formula  space group  system  method  remark  surface energy γ [J m-2]
Ag3 Al1 (001)  #15  4.7 Å thick film  mBEEF  doubtful: it includes the strain energy of another functional's geometry  0.8